Computed values

When interstitial hydrogen near the Si2N2O/Si(001) heterointerface (z = 4.5 Å into a-Si2N2O (z = 0 at interface 2), nearest bonded atoms 1 N at q = +1 and 2 Si at q = -1) is calculated with HISS (remark: one site in one model; a metastable level in HSE06; the same calculation in HSE06 missed its lab check), the (0/-1) charge transition level above the Si VBM is 0.12 eV.

We ran harmonic transition-state theory on r2SCAN+rVV10//rev-vdW-DF2 on the reaction Mo(N(CH3)2)* → Mo(CH3NCH2)* + H* on Si-terminated hexagonal MoSi2(10-11) (remark: the same calculation in rev-vdW-DF2 missed its lab check on barriers; the surface itself rearranges; the barrier may be too low, as DFT didn't follow the whole path) and found that its decadic logarithm of the forward rate coefficient in s⁻¹ at 200 °C is 5.5, its decadic logarithm of the forward rate coefficient in s⁻¹ at 300 °C is 6.7, its decadic logarithm of the forward rate coefficient in s⁻¹ at 400 °C is 7.6 and its lg(k_rev/s⁻¹) at 300 °C, site-normalised, unit coverages is 7.0.

We ran scalar-relativistic r2SCAN on an isolated pair of neutral As and Hf atoms (lowest electronic state found) and found that its excitation energy from the lowest to the next electron configuration found at 0.6 Å is 0.15 eV, its excitation energy from the lowest to the next electron configuration found at 0.9 Å is 0.13 eV, its excitation energy from the lowest to the next electron configuration found at 1.2 Å is 0.20 eV, its excitation energy from the lowest to the next electron configuration found at 1.3 Å is 0.01 eV, its excitation energy from the lowest to the next electron configuration found at 1.4 Å is 0.02 eV and its excitation energy from the lowest to the next electron configuration found at 1.5 Å is 0.19 eV.

We ran harmonic transition-state theory on rev-vdW-DF2 on Rh(CH2CHCH2)3* dissociation to Rh(CH2CHCH2)2(CH2CHCH)* + H* on H/Rh(111) with an initial coverage of 12.7 H atoms/nm² (A = 1.57 nm²) (remark: this method missed its lab check on clean surfaces' barriers; any barrier to entering the layer is left out; may be too fast, as any rise to the separated fragments isn't counted) and found that its log10 of the unblocked reaction probability per gas-surface encounter at 300 °C (no blocking by the layer) is -0.1.

We ran ωB97X-D3(BJ) on gaseous Si(SiH3)Cl3⁻ (doublet, anion of: trichloro(silyl)silane) and found that its zero-point energy correction is 0.794 eV, its lowest harmonic vibrational frequency is 72 cm-1 and its maximum harmonic vibrational wavenumber is 2202 cm-1.

We ran ωB97M-V//ωB97X-D3(BJ) on the gas-phase dissociation HfF4(NHMe2)⁻ → HfF4⁻ + HNMe2 (remark: not checked against measurements; the ion is at best metastable; a dipole-bound anion wouldn't show in this basis) and found that its energy change on dissociation at 0 K is 0.47 eV.

When the aqueous oxidation of the Si-H bond of SiH(GeH3)2-H (a cluster model of SiGe) by peracetic acid (3 further explicit waters, etchant at 1 mol/L, one-step oxidation) is calculated with ωB97M-V/SMD//B3LYP-D4 (remark: this method missed its lab check; the change with temperature is unreliable; B3LYP-D4 and ωB97M-V disagree, so the saddle may be misplaced; probably too high, as this functional overestimates saddles with a long O-O bond), the effective activation Gibbs energy at 80 °C (maximum rise above the lowest preceding minimum, reactants included) is 153.8 kJ/mol and the lg(k/s⁻¹) per bond from Eyring theory at 80 °C and c(etchant) = 1 mol/L is -9.9.

We ran r2SCAN+rVV10 on the reaction In-O + H2O → In-OH + H-O of one molecule with one In-O bond in amorphous-phase In2O3 (at one 2.07 Å bond picked for a low transition state and for a low product, with the attacked In bonded to 5 O, and the leaving O to 3 In at angles of 90° and 143° to the bond, in the product) (remark: a learned potential made the glass; other bonds change too; the attacked bond doesn't fully break) and found that its distance of the departing oxygen atom from the attacked indium atom is 2.33 Å, its distance of the molecule's oxygen atom from the attacked indium atom is 2.22 Å, its O–H distance (O from the molecule, H the transferred atom) is 3.38 Å and its O···H distance (leaving atom to transferred atom) is 0.98 Å.

We ran HSE06 on r2SCAN geometries on an In atom (neighbours O at 2.04, 2.12, 2.22, 2.28 and 2.48 Å; nearest metal Ga at 2.99 Å; 2.04 Å from the defect) with the most spin in its sphere at an O vacancy (charge +1; the missing O was bonded to 2 In and 2 Zn; nearest metals Zn at 1.8 Å, In at 2.0 Å, Zn at 2.1 Å, In at 2.4 Å and Ga at 3.4 Å) in amorphous InGaZnO4 (cooled at 270 K/ps) (remark: not checked against measurements; a learned potential made the glass; it may ionize in a larger cell; this method's Ga and In couplings were 30 to 70% too small in two measured radicals; the isotropic part lacks core polarization; this form is never the stable one in HSE06) and found that its isotropic part of the ¹¹⁵In hyperfine tensor is 2551 MHz, its ¹¹⁵In hyperfine coupling tensor principal component (smallest in magnitude) is 2495 MHz, its ¹¹⁵In hyperfine coupling tensor principal component (intermediate in magnitude) is 2500 MHz and its ¹¹⁵In hyperfine coupling tensor principal component (largest in magnitude) is 2658 MHz.

We ran r2SCAN+rVV10 on t-phase Hf0.5Zr0.5O2 (space group P42/nmc) with 6.25 cation% Si (film constrained in plane to the (111) net of the polar phase, biaxially strained by +1%, own lowest-energy orientation, alloy modeled by one Hf15Zr15Si2O64 SQS) (remark: not checked against measurements; the tetragonal cell is distorted, and is tetragonal only on average) and found that its average high-frequency dielectric constant ε_∞ is 4.78.

When the CF2Cl + Br⁺ + 2e⁻ channel in the electron ionization of gas-phase CF2ClBr is calculated with PBE0-D3(BJ)//ωB97X-D3(BJ), the thermochemical threshold E_th(0 K) is 14.43 eV.

When an isolated pair of neutral C and S atoms (lowest electronic state found, relative to the separate atoms) is calculated with scalar-relativistic ωB97M-V (remark: not checked against measurements), the E_int at R = 0.35 Å is 703.1 eV, the E_int at R = 0.4 Å is 499.1 eV, the E_int at R = 0.45 Å is 364.1 eV, the E_int at R = 0.5 Å is 272.8 eV, the E_int at R = 0.6 Å is 164.6 eV and the E_int at R = 0.7 Å is 105.8 eV.

When Cl on O's site next to interstitial H in monoclinic ZrO2 in P21/c (in its lowest form at each charge) is calculated with HSE06 hybrid DFT (remark: not checked against measurements), the V_rel (q = 0) is 5.4 Å³, the biaxial strain coefficient of the formation energy, (001) plane, tensile strain positive, charge state q = 0 is -214 meV/% and the dE_f/dε (uniaxial stress ∥ [100], tensile ε > 0, q = 0) is -27 meV/%.

We ran DD-PBE0 on HSE06 geometries on a vacancy of B in BN in F-43m (charge -1, spin 1, about Cs symmetry, nucleus: B with 4 N at 1.52 to 1.59 Å, 1.52 Å from the atom with the most spin, mean of 4 alike) and found that its ¹¹B isotropic HFCC is -8.33 MHz, its ¹¹B anisotropic hyperfine constant b (A∥ = a + 2b) is 1.47 MHz, its nuclear quadrupole coupling constant of ¹¹B is 0.44 MHz and its Voronoi spin population of the atom is -0.004 electrons.

When the band of the N-H stretch of hydrogen-bonded NH bonded to two Si (2 modes per cell) at the reacting site after the step N-H* + SiMe2(NMe2)2 → N-SiMe2(NMe2)* + HNMe2 on (0001)-oriented β-Si3N4 with 6.0 NH2 and 6.0 NH surface species per nm² (simulation cell of 1.5 nm²) is calculated with GGA-PBEsol (remark: not checked against measurements; the product may have lower forms; rough, from few k-points), the IR intensity per cell summed over both in-plane directions is 1400 km/mol.

When a 4-layer stack of H-MoTe2 in AbA BcB CaC BcB stacking (stacking order: bottom → top, anions: uppercase) is calculated with rev-vdW-DF2 (remark: not checked against measurements), the absolute VBM position (referenced to the vacuum above) is -4.973 eV and the E_CBM w.r.t. the vacuum above the top surface is -4.137 eV.